Calculated properties

| formula | space group | system | observed | theory | remark | result |
|---|---|---|---|---|---|---|
| ordered MgS0.8Se0.2 | R3m, No. 160 | - | - | DFT (PBE) | - | average volume per atom 23.8 A^3/atom |
| Cd4HgSe5 | I-4m2 | +3% biaxial strain in the (100) plane | - | r2SCAN meta-GGA | - | calculated lowest direct bandgap 0.388 eV |
| WMnCo2P2 | Pmn21, No. 31 | +3% biaxial strain in the (100) plane | - | DFT (PBEsol) | - | length of lattice vector a 3.421 angstrom; lattice parameter b 5.973 angstrom; unit-cell parameter c 6.864 angstrom; calculated density 9.910 g/cm3; average nearest-neighbor distance ⟨d_NN⟩ 2.295 angstrom; shortest Co–X distance (X in the first shell) 2.205 angstrom |
| ordered TiSnS3.5Se0.5 | P3m1, No. 156 | +0.8% uniaxial strain along [1-100] | - | PET-OMat-S+D3(BJ) (machine-learned potential) | doubtful: the cells may differ in a second way, such as a distortion that only some of them made, so their differences needn't come from the stated change | strain energy 0.485 meV/atom; stress along the uniaxial loading direction (positive for tension) 0.920 GPa |
| ordered In1.5Ga1.5N2As | P3m1, No. 156 | +1% biaxial strain in the (10-10) plane, other dimensions held | - | WC | - | calculated band gap 0.00 eV |
| WO3 | Pm-3m | +2% biaxial strain in the (001) plane, other dimensions held | unstrained WO3 (P21/c): band gap = 2.7 eV (indirect) | rSCAN | - | calculated band gap 0.46 eV |
| MoSSe | P-6m2 | - | - | GFN1-xTB (tight binding) | doubtful: it relaxed to a cell whose proportions differ from the given one's by over 8% | average volume per atom 19.0 A^3/atom |
| PtMg2 | Fm-3m, No. 225 | - | - | DFT (PBEsol) | - | B_0 74 GPa |
| ordered InTe0.25Se0.625S0.125 | - | 2D form, -1.5% uniaxial strain in its plane, at right angles to a shortest lattice vector | - | DFT (PBEsol) | - | length of lattice vector a 4.076 angstrom; lattice parameter b 13.79 angstrom; average nearest-neighbor distance ⟨d_NN⟩ 2.637 angstrom; thickness d from the bottommost to the topmost atom 5.723 angstrom; shortest S–X distance (X in the first shell) 2.516 angstrom; maximum first-shell bond length around sulfur 2.550 angstrom |
| Ag2MnSnS4 | I-42m, No. 121 | - | - | DFT (PBE) | doubtful: it includes the strain energy of another functional's geometry | heat of formation -0.32 eV per atom |
| ordered MoSe0.5S1.5 | - | 2D form, +0.8% biaxial strain in its plane | - | Stillinger-Weber (force field) | without LO-TO splitting | maximum zone-center phonon frequency (no LO-TO splitting) 498 cm-1 |
| SrLaGaO4 | I4mm, No. 107 | +2% uniaxial strain along [110] | - | WC | - | harmonic mean of the directional hole effective masses 2.268 m_0; strain energy 3.060 meV/atom; stress along the uniaxial loading direction (positive for tension) 3.635 GPa |
| Bi2FeAlO6 | P4/mmm, No. 123 | - | - | HSE06 hybrid DFT | doubtful | net magnetic moment μ 0.10 μB/atom |
| ordered Hf0.5Zr0.5S2 | P21/m, No. 11 | - | - | WC | doubtful: it includes the strain energy of another functional's geometry | heat of formation -1.71 eV per atom |
| Ca2RhNiIn2 | P21/m | - | - | DFT (PBE) | - | net magnetic moment μ 0.00 μB/atom |
| 8H-ZnS | - | -1.5% biaxial strain in the (10-10) plane, other dimensions held | - | SevenNet-l3i5+D3(BJ) (machine-learned potential) | - | strain energy 4.973 meV/atom; direction-averaged in-plane stress σ_ip (positive for tension) -2.811 GPa |
| Hf2GeO6 | Immm | - | - | DFT (PBEsol) | - | calculated band gap 0.78 eV |
| BiSb | R3m, No. 160 | - | - | rVV10 | without LO-TO splitting | maximum zone-center phonon frequency (no LO-TO splitting) 123 cm-1 |
| MoTa2VO8 | Cm, No. 8 | -1% biaxial strain in the (001) plane | - | DFT (PBE) | - | net magnetic moment μ 0.25 μB/atom |
| ordered CsGeBr1.5I1.5 | Cm, No. 8 | -3.6% biaxial strain in the (001) plane | - | PET-OMat-S (machine-learned potential) | - | strain energy 8.215 meV/atom; direction-averaged in-plane stress σ_ip (positive for tension) -0.911 GPa |
| ordered Sc0.5Al0.5N | P-4m2, No. 115 | - | - | DFT (PBEsol) | - | frequency of the lowest Γ-point optical mode (negative values denote imaginary frequencies) 268.6 cm-1; ε_∞ (isotropic average) 5.971; zero-frequency electronic refractive index (directional average) 2.444; extraordinary minus ordinary refractive index 0.037 |
| Fe2Co3Pd3 | Fmmm, No. 69 | - | - | DFT (PBEsol) | - | calculated density 10.17 g/cm3; average nearest-neighbor distance ⟨d_NN⟩ 2.591 angstrom; length of lattice vector a 7.304 angstrom; lattice parameter b 7.355 angstrom; unit-cell parameter c 7.388 angstrom; Pd-site bond length averaged over the 12 nearest neighbours 2.598 angstrom |
| GeSnO3 | Pm-3m, No. 221 | on the lattice of GeTiO3 | - | DFT (PBE) | - | Voigt–Reuss–Hill shear modulus 102.4 GPa; VRH Young's modulus 270.1 GPa; stiffness matrix element C11 460.6 GPa; stiffness matrix element C12 142.3 GPa; stiffness matrix element C44 75.68 GPa |
| CaAg2GeO4 | I-42m, No. 121 | +0.8% uniaxial strain along [100] | - | DFT-LDA | - | CBM effective mass 0.22 m_0 |
| CoNiSn2 | Pmm2, No. 25 | - | - | DFT (PBEsol) | - | DOS near E_F (about ±0.2 eV) 0.602 states/eV per atom; average band velocity magnitude at E_F 3.072 10⁵ m/s; DOS spin polarization near E_F -45.94 %; largest atomic spin magnetic moment 0.314 μB |
| Al | Fm-3m | - | - | DFT (PBE) | - | DOS near E_F (about ±0.2 eV) 0.414 states/eV per atom |
| ordered Mg0.5Cd0.5GeP2 | I-4, No. 82 | - | - | vdW-DF | - | CBM effective mass 0.15 m_0 |
| pyrochlore La2Ti2O7 | Fd-3m, No. 227 | +3% biaxial strain in the (110) plane, other dimensions held | - | DFT (PBEsol) | - | strain energy 28.01 meV/atom; direction-averaged in-plane stress σ_ip (positive for tension) 11.33 GPa |
| AsNbSe4 | - | 2D form | - | DFT-LDA | doubtful | E_vac − E_F 5.49 eV |
| Sb6Se2Te7 | C2/m, No. 12 | - | - | r2SCAN+D3(BJ) | - | length of lattice vector a 7.305 angstrom; lattice parameter b 12.68 angstrom; unit-cell parameter c 10.48 angstrom; calculated density 6.249 g/cm3; average nearest-neighbor distance ⟨d_NN⟩ 2.918 angstrom; conventional unit-cell parameter β 102.7 ° |
| SnGeSiN4 | Pm | - | - | DFT (PBE) | doubtful | harmonic mean of the directional hole effective masses 1.649 m_0 |
| Ba2TiTaO6 | P4/mmm, No. 123 | +1.6% uniaxial strain along [001] | - | DFT (PBEsol) | - | average volume per atom 13.3 A^3/atom |